r²SCAN+rVV10//rev-vdW-DF2 run on the reaction HCOOH* → HCOO* + H* on Rh(111) precovered with 1.3 acac per nm², 1.57 nm² cell, acac: acetylacetonate (remark: not checked against measurements; the slab's lower magnetic state isn't used) finished: reaction energy (each species adsorbed separately) = -0.81 eV
LAK on r²SCAN geometries run on amorphous InGaZnO_x (In/Ga/Zn molar ratio 1/4/1), O atom (bonded to 3 Ga; 2.77 Å from the defect) at an O vacancy (charge 0; the missing O was bonded to 1 In and 3 Ga; nearest metals Ga at 1.5 Å, Ga at 2.0 Å, Ga at 2.4 Å, In at 2.5 Å and Ga at 3.2 Å) (remark: such values missed their lab check; a learned potential made the glass) finished: quadrupole coupling C_Q of ¹⁷O = 4.90 MHz
r²SCAN+rVV10 run on amorphous SiO2 with 1.4 free OH per nm², etch step (*O)SiF3 + HCl(g) → *OH + SiClF3(g) (HCl breaking the last Si-O back bond; once the site has reacted with 2 HF), at the Si that starts bonded to F at 1.56, F at 1.57, F at 1.58 and O at 1.59 Å, whose 1.59 Å bond breaks, 1.45 nm² cell (remark: one patch of a glass that a learned potential made; one site of one small amorphous model; the surface is metastable, as it has a lower form) finished: computed gap of the thin slab with its surface states (before the step) = 5.65 eV, computed gap of the thin slab with its surface states (at the transition state) = 5.48 eV, computed gap of the thin slab with its surface states (after the step, with any gaseous product gone) = 5.65 eV
r²SCAN+rVV10//rev-vdW-DF2 run on reaction AlH2(acac)* → AlH2* + acac* on Al-terminated Ni2Al3(10-11), acac: acetylacetonate (remark: this method puts whole depositions too far uphill; a bond is so stretched that an adsorbate may be little more than its pieces) finished: reaction energy (each species adsorbed separately) = 0.36 eV
r²SCAN-D4/SMD//B3LYP-D4 run on aqueous cleavage of the Si-O bond of Si(OH)3-OH by water (helped by NH4⁺), 3 additional explicit H₂O, etchant at 1 mol L⁻¹, associative reaction path (remark: this method missed its lab check) finished: Gibbs energy barrier at 25 °C (largest rise from the reactants or any minimum reached first) = 75.7 kJ/mol, log10 of the Eyring rate per bond in s⁻¹ (25 °C, 1 mol/L of etchant) = -0.5
r²SCAN + harmonic transition-state theory run on HfB2 (P6/mmm), F_i migration, in the (001) plane, along the fastest axis (remark: not checked against measurements; most of the impurity would be trapped at vacancies, so a measured diffusivity would be lower) finished: log10 of the diffusivity in m²/s (100 °C) = -25.6, log10 of the diffusivity in m²/s (400 °C) = -16.9, log10 of the diffusivity in m²/s (800 °C) = -12.8, activation energy of diffusion (Arrhenius slope at 400 °C) = 1.45 eV, log10 of the diffusion prefactor D0 in m²/s (400 °C) = -6.0
DD-PBE0 on HSE06 geometries run on monoclinic HfO2 (P21/c), Zr on Hf's site next to interstitial Cu, charge +2, spin 1/2, about C1 symmetry, nucleus: Zr with 7 O at 2.04 to 2.26 Å, part of the defect, 3.8 Å from the atom with the most spin (remark: hardly checked against measurements for such a metal; the isotropic part is numerically unsure by about 3 MHz; the isotropic part lacks core polarization) finished: isotropic ⁹¹Zr hyperfine coupling a = -1.36 MHz
optB88-vdW//rev-vdW-DF2 run on HCOOH* → HCOO* + H* step on an Ru(10-15) slab with 1.2 chd per nm² already adsorbed, 1.69 nm² cell, chd: 1,3-cyclohexadiene (remark: not checked against measurements) finished: reaction energy (each species adsorbed separately) = -1.29 eV